DFT results

brookite (TiO₂), (0 1 0) surface plane, thickness t = 9.3 Å / SevenNet-0 (machine-learned potential) / surface energy γ: 0.75 J m-2; vs observed: TiO2 (brookite, Pbca): mean surface energy = 1 J/m² (calorimetry)
Pt₅NiGe₃Si (0 1 0) surface (space group Amm2, No. 38), thickness t = 3.5 Å / DFT-PBE (remark: doubtful: it includes the strain energy of another functional's geometry) / surface energy γ: 0.84 J m-2
TiNbRu₂ (1 1 0) surface (space group P4/mmm, No. 123), thickness t = 4.4 Å / MACE-MPA-0 (machine-learned potential) / surface energy γ: 2.12 J m-2
KVSe₂ (0 0 1) surface (space group C2/c, No. 15), thickness t = 10.4 Å / optB88-vdW / surface energy γ: 0.79 J m-2
CuGa2SiN4 (space group P-6m2), (11-20) surface, 8.0 Å film / DFT-PBE (remark: doubtful: it includes the strain energy of another functional's geometry) / surface energy γ: 1.38 J m-2
AlN (space group Fm-3m), (110) surface, 17.2 Å film / PET-OMat-S (machine-learned potential) / surface energy γ: 3.12 J m-2
ordered NiSi₀.₅Ge₀.₅ (0 1 0) surface (space group Pmc2₁, No. 26), thickness t = 17.0 Å / DFT-PBE / surface energy γ: 1.94 J m-2
W5Mo2 (space group Fmmm), (100) surface, 7.9 Å film / DFT-PBEsol (remark: doubtful: it includes the strain energy of another functional's geometry) / surface energy γ: 4.13 J m-2
KLaTi₂O₆ (1 0 0) surface (space group I4̄2m, No. 121), thickness t = 8.3 Å / SevenNet-0 (machine-learned potential) / surface energy γ: 0.78 J m-2
CoPtNi (space group I4mm), (110) surface, 7.4 Å film / EAM (force field) / surface energy γ: 2.42 J m-2
CoB (1 0 0) surface (space group Pnma, No. 62), thickness t = 7.6 Å / MACE-MPA-0 (machine-learned potential) / surface energy γ: 2.60 J m-2
RhNiAs (1 0 0) surface (space group P4/nmm, No. 129), thickness t = 5.3 Å / DFT-r2SCAN (remark: doubtful: it includes the strain energy of another functional's geometry) / surface energy γ: 1.64 J m-2
KAgTe (1 0 0) surface (space group P4/nmm, No. 129), thickness t = 14.2 Å / PET-OMAD-S (machine-learned potential) / surface energy γ: 0.30 J m-2
LaY (112̄0) surface (space group P6̄m2, No. 187), thickness t = 8.9 Å / DFT (LDA) / surface energy γ: 1.05 J m-2
α-cristobalite SiO₂ (0 0 1) surface (space group P4₃2₁2, No. 96), thickness t = 12.0 Å / MACE-MPA-0+D3(BJ) (machine-learned potential) / surface energy γ: 2.09 J m-2; vs observed: SiO2 (amorphous): mean surface energy = 0.259 J/m² (296 K, surface in air, HF solution calorimetry)
NiSi (0 0 1) surface (space group Pmmn, No. 59), thickness t = 14.0 Å / DFT (LDA) (remark: doubtful: it includes the strain energy of another functional's geometry) / surface energy γ: 2.23 J m-2
chalcopyrite-type ZnGeP₂ (1 1 0) surface, thickness t = 9.7 Å / DFT-PBE / surface energy γ: 0.74 J m-2
wurtzite ZnO (101̄0) surface, thickness t = 5.7 Å / DFT-r2SCAN (remark: doubtful: it includes the strain energy of another functional's geometry) / surface energy γ: 0.96 J m-2
Cu2InAlO4 (space group P-3m1), (10-10) surface, 13.5 Å film / SevenNet-l3i5 (machine-learned potential) / surface energy γ: 0.32 J m-2
PdPt5Ge3 (space group Amm2), (010) surface, 17.6 Å film / DFT (LDA) (remark: doubtful: it includes the strain energy of another functional's geometry) / surface energy γ: 1.85 J m-2
NiAl₃ (0 1 0) surface (space group C2/m, No. 12), thickness t = 8.3 Å / PET-OMat-S (machine-learned potential) / surface energy γ: 1.11 J m-2
BaTlSiH (space group P3m1), (11-20) surface, 11.3 Å film / DFT-PBEsol / surface energy γ: 0.72 J m-2
LuAl3 (space group P63/mmc), (0001) surface, 4.6 Å film / PET-MAD-S 1.6 (machine-learned potential) / surface energy γ: 1.32 J m-2
alpha-SnS (0 1 0) surface, thickness t = 10.1 Å / PET-OMat-S (machine-learned potential) / surface energy γ: 0.37 J m-2